Simulation summary

β-PbF2(111), reaction Pb* + F* + CH3OH(g) → Pb(OCH3)* + HF(g) at a top Pb atom (originally bonded to 7 F), 1.35 nm² cell
functional: rev-vdW-DF2//r2SCAN+rVV10
remark: not checked against measurements
reaction energy of ligand uptake: 1.09 eV

an isolated pair of neutral Be and Rh atoms, lowest electronic state found, spin-unrestricted
functional: scalar-relativistic r2SCAN
expectation value of S² at a separation of 0.4 Å: 0.75
expectation value of S² at a separation of 0.45 Å: 0.75
expectation value of S² at a separation of 0.5 Å: 0.75
expectation value of S² at a separation of 0.6 Å: 0.75
expectation value of S² at a separation of 0.7 Å: 0.75
expectation value of S² at a separation of 0.8 Å: 0.75

bare AlN(10-10), etch step PF3(g) → F (on 1 Al) + PF2 (on 1 Al and 1 N) (PF3 breaking its P-F bond), 0.93 nm² cell
functional: r2SCAN+rVV10
remark: not checked against measurements; no saddle was found; the barrier from the intact adsorbed state is unknown
activation energy relative to the start of the reaction path: 0.00 eV

an NbOI2-type monolayer of NbOBr2, at -2% strain along the metal-oxygen chain axis with the other axis held, relaxed from a polar start
functional: r2SCAN+rVV10
remark: not checked against measurements; it has no polar well
calculated electronic band gap: 1.05 eV

gaseous SnMe3(SiH3), name: trimethyl(silyl)tin
functional: ωB97X-D3(BJ)
zero-point energy correction: 3.631 eV

bare TiN(100), reaction MoOCl4 → MoOCl3* + Cl* at a full inhibitor layer of butanethiol (bound by BuSH → C4H9S* + ½ H2; 5.6 per nm²), 1.78 nm² cell
functional: rev-vdW-DF2//r2SCAN+rVV10
remark: not checked against measurements; from a constrained structure, not a true saddle; its electronic state is in doubt; the inhibitors move aside, over an unknown barrier; the reference layer relaxed to a lower form
energy of the transition state with respect to the separated reactants: 1.76 eV
change in transition-state energy due to the inhibitor (inhibited − uninhibited, most favorable site on each): 6.23 eV

reaction Ru(C6H6)(chd)* → Ru(cyclo[CH2CHCHCHCHCH])(C6H6)* + H* on Ru(0001) precovered with 10.1 H per nm², 1.59 nm² cell, chd: 1,3-cyclohexadiene
functional: r2SCAN+rVV10//rev-vdW-DF2
remark: the same calculation in rev-vdW-DF2 missed its lab check on clean surfaces' barriers; the search may have missed a lower arrangement of the layer; any barrier to entering the layer is left out
ETS relative to the gas-phase reactant: -0.54 eV

α-cristobalite SiO2(101) with 4.9 Q³ silanols/nm², C atom (in C7H5O2Ru; bonded to O and Ru; one of 2 alike) of the adsorbed product of the step O-H* + RuCpEt(CO)2 → O-Ru(C5H5)(CO)2* + C2H6, coverage 0.61 per nm²
functional: HSE06 ΔSCF on r2SCAN+rVV10 geometries
remark: its lab check passed, but had no case like this; the product may have lower forms
binding energy Eb of the carbon 1s level with respect to the vacuum level of the surface without adsorbates (calibrated to one measured line): 294.01 eV

SiH2 adsorbed on Si-terminated Mo3Si(110)
functional: rev-vdW-DF2
Bader charge on the adsorbate (net): -0.19 e
adsorption-induced work function shift Δφ for a surface area of 1.35 nm² per adsorbate: -0.09 eV
upper end of the adsorbate's harmonic vibrational spectrum: 2125 cm^-1

gas-phase ion-pair formation e⁻ + Ir(acac)(CO)2 → Ir(acac)(CO)⁻ + CO⁺ + e⁻, acac: acetylacetonato
functional: B2GP-PLYP-D3(BJ)//ωB97X-D3(BJ)
remark: not checked against measurements
thermochemical onset at 0 K: 15.44 eV

a-In–Ga–Zn–O with cation ratio In:Ga:Zn = 1:3:6, O atom (bonded to 4 Zn; 2.87 Å from the defect) at interstitial H (charge +1; as a hydroxyl; nearest metals Zn at 2.4 Å, Zn at 2.5 Å, Zn at 2.6 Å, Zn at 2.8 Å and Zn at 2.9 Å)
functional: LAK on r2SCAN geometries
remark: such values missed their lab check; a learned potential made the glass; includes a lasting rearrangement of the glass
C_Q(¹⁷O): 1.48 MHz

initially bare Ge(100), with buckled dimers (p(2×2)), after adsorbing 6.3 Cl per nm², removal of one surface atom as GeCl4(g), 1.28 nm² cell
functional: RPBE//r2SCAN+rVV10
remark: not checked against measurements; an upper bound
E_rem, lowest value among the sites found, any ligands sourced from the surface: 2.58 eV

amorphous In-Ga-Zn oxide (In:Ga:Zn = 1:1:4), O atom (bonded to 1 Ga and 2 Zn; 3.89 Å from the defect) at interstitial H (charge +1; as a hydroxyl; nearest metals Zn at 2.3 Å, Ga at 2.5 Å, Zn at 2.5 Å, In at 2.6 Å and Zn at 2.9 Å)
functional: LAK on r2SCAN geometries
remark: such values missed their lab check; a learned potential made the glass; includes a lasting rearrangement of the glass; the sign means little, as η is near 1
C_Q(¹⁷O): -3.10 MHz

a-In–Ga–Zn–O with cation ratio In:Ga:Zn = 2:2:1, O atom (bonded to 1 In, 1 Ga and 1 Zn at 1.84 to 2.14 Å), defect-free, quenched sample 2
functional: LAK on r2SCAN geometries
remark: such values missed their lab check; a learned potential made the glass
C_Q(¹⁷O): 4.34 MHz

cubic indium(III) oxide, complex of a native oxygen interstitial and a native oxygen interstitial, charge +1, spin 1/2, about C1 symmetry, nucleus: In with 5 O at 2.06 to 2.20 Å, 3.02 Å from the atom with the most spin
functional: HSE06 hybrid DFT
remark: the isotropic part lacks core polarization
A(¹¹⁵In) principal value (smallest in magnitude): -25.6 MHz
indium-115 hyperfine tensor eigenvalue with the second-largest absolute value: -32.8 MHz
¹¹⁵In HFC tensor principal value of greatest magnitude: -34.2 MHz

gas-phase protolysis WOCl4 + (CH3)3CNH2 → WO((CH3)3CNH)Cl3 + HCl
functional: ωB97M-V//ωB97X-D3(BJ)
remark: this method missed its lab check on transition metals' reaction enthalpies
ΔH_rxn at 298 K: -22.0 kJ mol⁻¹
reaction Gibbs free energy (T = 100 °C, p = 1 bar): -10.6 kJ mol⁻¹
reaction Gibbs free energy (T = 200 °C, p = 1 bar): -7.1 kJ mol⁻¹
reaction Gibbs free energy (T = 300 °C, p = 1 bar): -3.7 kJ mol⁻¹
reaction Gibbs free energy (T = 400 °C, p = 1 bar): -0.3 kJ mol⁻¹

MeOH adsorbed on Si(111), with one H on each top Si atom, coverage 0.87 per nm², intact
functional: r2SCAN+rVV10
remark: not checked against measurements
adsorption energy (negative if bound): -0.19 eV

amorphous gallium-zinc oxide (2:1 Ga:Zn), O atom (neighbours Ga at 1.91 Å (which has 3 O), Ga at 1.98 Å (4 O), Zn at 2.09 Å (4 O), Zn at 2.28 Å (4 O); 3.56 Å from the defect) at an O vacancy holding one H (charge 0; as H on metal; the missing O was bonded to 2 Ga and 1 Zn; nearest metals Ga at 1.7 Å, Ga at 2.1 Å, Zn at 2.2 Å, Ga at 3.1 Å and Ga at 3.3 Å)
functional: r2SCAN meta-GGA
remark: not checked against measurements; a learned potential made the glass; it may ionize in a larger cell; this form is never the stable one in HSE06
¹⁷O isotropic hyperfine coupling constant: -124 MHz
smallest-magnitude ¹⁷O A-tensor principal component: -109 MHz
intermediate-magnitude principal value of the ¹⁷O hyperfine tensor: -110 MHz
principal ¹⁷O HFCC (largest in magnitude): -151 MHz

amorphous-phase InGaZnO4, In atom (neighbours O at 2.13, 2.19, 2.20, 2.20 and 2.27 Å; H at 1.94 Å; nearest metal Zn at 3.15 Å; 1.94 Å from the defect) at an O vacancy holding two H (charge +2; as one H on metal and a hydroxyl; the missing O was bonded to 3 In and 1 Ga; nearest metals In at 2.1 Å, In at 2.2 Å, Ga at 2.3 Å, In at 2.4 Å and Ga at 3.4 Å)
functional: LAK ΔSCF on r2SCAN geometries
remark: not checked against measurements; a learned potential made the glass; without the cell's charged background, about 0.2 eV higher per unit of positive charge
core-electron binding energy shift ΔCEBE of In 3d from the In mean in the defect-free film: 0.12 eV

HCl adsorbed on hydroxylated monoclinic ZrO2(001), with 7.5 bridging OH per nm², coverage 0.93 per nm², reacted: split into Cl (on Zr) and H (on O), 1 Cl-H bond opened
functional: ωB97M-V//r2SCAN+rVV10
remark: not checked against measurements; other products may be lower
E_ads for reactive adsorption from the gas phase (negative if exothermic): -1.57 eV

amorphous indium-zinc oxide (1:3 In:Zn), In atom (bonded to 5 O; 3.80 Å from the defect) at an O vacancy holding one H (charge -1; as H on metal; the missing O was bonded to 1 In and 3 Zn; nearest metals Zn at 1.5 Å, Zn at 2.0 Å, Zn at 2.1 Å, In at 2.1 Å and In at 3.5 Å)
functional: r2SCAN meta-GGA
remark: not checked against measurements; a learned potential made the glass; it may ionize in a larger cell; metals trap two of the electrons, and in HSE06 such forms are almost never as stable as charge +1; without the cell's charged background, about 0.2 eV higher per unit of positive charge; with the core hole its sign may differ
initial-state contribution to the In 1s binding energy shift from the average over In atoms in the defect-free film: 0.19 eV
initial-state contribution to the In 1s binding energy shift, referenced to the same atom with no defect present: -0.10 eV

decomposition of surface-bound CH3CHC to surface-bound CH2CHC and hydrogen adatom on Ni(111)
functional: harmonic transition-state theory on RPBE//rev-vdW-DF2
log10 kf(200 °C) in s⁻¹: 2.7
log10 kf(300 °C) in s⁻¹: 4.5
log10 kf(400 °C) in s⁻¹: 5.7
common logarithm of the rate constant of the back reaction in s⁻¹ per site, at 300 °C and unit coverages: 7.8

4H-silicon carbide, magnesium at the silicon position, 4H polytype, charge -1, spin 1/2, on the quasi-cubic site of Si, about Cs symmetry, nucleus: Si with 4 C at 1.86 to 1.89 Å, 1.86 Å from the atom with the most spin
functional: DD-PBE0 on HSE06 geometries
remark: the isotropic part lacks core polarization
²⁹Si isotropic hyperfine coupling constant: 22.9 MHz
A_dip(²⁹Si) (A∥ = A_iso + 2A_dip): 0.30 MHz

gas-phase reaction Sb(NMe2)3 + HF → SbF(NMe2)2 + HNMe2
functional: r2SCAN-D4//PBE0-D3(BJ)
remark: not checked against measurements
enthalpy of reaction at 298 K: -76.0 kJ mol⁻¹